{"compound": "MgCr3Pd12", "space_group": "P4/mmm", "method": "r²SCAN", "N(EF) [per eV per atom]": 1.21}
{"compound": "Ba2Ag3Zn", "space_group": "#69", "method": "r²SCAN", "N(EF) [per eV per atom]": 0.68}
{"compound": "La4Ni13C4", "space_group": "Cmmm", "method": "r²SCAN", "N(EF) [per eV per atom]": 0.48}
{"compound": "CoMn2S4", "space_group": "#227", "method": "r²SCAN", "N(EF) [per eV per atom]": 0.34}
{"compound": "MoFeB", "space_group": "#62", "method": "r²SCAN", "N(EF) [per eV per atom]": 0.50}
{"compound": "CaAs2", "space_group": "#63", "method": "r²SCAN", "N(EF) [per eV per atom]": 0.19}
{"compound": "Sr2AuGa", "space_group": "#11", "method": "r²SCAN", "N(EF) [per eV per atom]": 0.65}
{"compound": "ScMo2Al", "space_group": "#216", "method": "r²SCAN", "N(EF) [per eV per atom]": 0.044}